DFT results

1. SiGe5N8 (Pm), under uniaxial strain of +2.4% in the [010] direction: PET-OMAD-S (machine-learned potential) elastic strain energy 7.908 meV/atom, stress along the uniaxial loading direction (positive for tension) 8.599 GPa
2. Ga2AlAs3 (P3m1), +2.4% biaxial strain in the (0001) plane, other dimensions held: r2SCAN computed smallest valence-to-conduction band gap at the same k-point 0.767 eV
3. zinc blende InP: PBE0 computed VBM–CBM gap 1.99 eV; vs experimental value: band gap = 1.29 eV (zinc-blende)
4. Bi3SbTe6 (R3m), biaxial ε_∥ = -1%, (0001) plane: LDA (remark: doubtful: the gap is so narrow that the bands may be crossed or inverted) computed VBM–CBM gap 0.13 eV
5. TiWC2 (R-3m): WC atomic volume 10.2 Å³ per atom
6. SnSi7 (Pmm2): PBE atomic volume 22.1 Å³ per atom
7. Sr2SiN2Cl2 (C2/m): PBE (remark: without LO-TO splitting) highest optical phonon frequency at Γ 1232 1/cm
8. InGaN2 (R-3m): r2SCAN+rVV10 Debye temperature (elastic) 557.2 K
9. AuCuSn8 (C222): r2SCAN density of electronic states g(E) within roughly 0.2 eV on either side of the Fermi level 0.404 states/eV per atom
10. MgZnO2 (P3m1): PBE ΔH_f -2.05 eV atom⁻¹
11. Cd3MgZn2O6 (P31m): PBEsol min. optical phonon freq. at Γ (imag. as negative) 68.88 1/cm
12. TaWSe4 (P-6m2), biaxial ε_∥ = +1.5%, (0001) plane: LDA+SOC density of electronic states g(E) within roughly 0.2 eV on either side of the Fermi level 0.416 states/eV per atom
13. W2MoO9 (Cmmm): r2SCAN (remark: doubtful) average electron effective mass 0.25 mₑ
14. W2MoC2Si (Amm2): PET-MAD-S 1.6 (machine-learned potential) G_VRH 88.71 GPa, modulus of elasticity (Hill average) 239.6 GPa
15. Sr2TiGeO6 (Fm-3m), with the lattice vectors of Sr2HfGeO6: revPBE average electron effective mass 0.46 mₑ
16. SnAs2S4 (Pnma): PET-MAD-S 1.6 (machine-learned potential) ΔH_f -0.23 eV atom⁻¹
17. VMoN2 (P-6m2), with the lattice vectors of NbMoN2: PBE computed VBM–CBM gap 0.00 eV
18. LaNiSi (I41md): PBE density of electronic states g(E) within roughly 0.2 eV on either side of the Fermi level 0.765 states/eV per atom
19. SnSeTe, 2D slab, with the lattice vectors of ZrSeTe: PBEsol (remark: doubtful) work function 5.05 eV
20. GaBP2 (P-4m2), at 10 GPa: HSE06 (remark: doubtful: the step to a band edge, which was taken from another method's bands, may not hold here) computed smallest valence-to-conduction band gap at the same k-point 1.231 eV
21. Cu2SeSO8 (Amm2): PBEsol net magnetization 0.17 μB/atom
22. Sb2S3 (R-3m), +2.4% equibiaxial strain in (0001), other strain components zero: PBE+D3(BJ) computed VBM–CBM gap 0.22 eV; vs experimental value: unstrained Sb2S3 (orthorhombic, Pnma): band gap = 1.72 eV (298 K, direct)
23. Cs2KInI6 (Fm-3m), biaxial ε_∥ = -2.4%, (001) plane: PBE average electron effective mass 0.31 mₑ
24. Ge6SeTe5 (Cm), +2% equibiaxial strain in (001), other strain components zero: HSE06@PBE computed VBM–CBM gap 0.71 eV
25. S (P3121): PBE theoretical density 1.647 g cm⁻³, mean nearest-neighbour distance 2.081 Å, length of lattice vector a 5.031 Å, unit cell dimension c 4.422 Å, average of the 2 shortest interatomic distances from the S site 2.081 Å; vs experimental value: S (S8 molecular solid, Fddd): density = 2.07 g/cm³ (298 K)
26. Y2Sc2GaN5 (R3m): MACE-MPA-0 (machine-learned potential) G_VRH 97.58 GPa, modulus of elasticity (Hill average) 247.4 GPa, elastic tensor component C11 328.2 GPa, elastic tensor component C12 115.3 GPa, elastic tensor component C13 90.23 GPa, elastic tensor component C33 351.2 GPa
27. Y2TaNbO8 (C2), biaxial ε_∥ = -1.5%, (100) plane: MACE-MPA-0 (machine-learned potential) atomic volume 12.5 Å³ per atom
28. HfSnS4, sheet: PBEsol computed smallest valence-to-conduction band gap at the same k-point 0.895 eV
29. rock-salt SnSb (Fm-3m): r2SCAN+rVV10 density of electronic states g(E) within roughly 0.2 eV on either side of the Fermi level 0.377 states/eV per atom, average Fermi velocity 14.68 10⁵ m/s
30. CuPt-type Ga2AsSb: PBE atomic volume 26.9 Å³ per atom
31. Ge4WPbO8 (P2/m): LAK (remark: doubtful: it includes the strain energy of another functional's geometry) ΔH_f -1.39 eV atom⁻¹
32. alpha-CuAlCl4, under uniaxial strain of +0.5% in the [001] direction: PBEsol static dielectric constant κ 4.6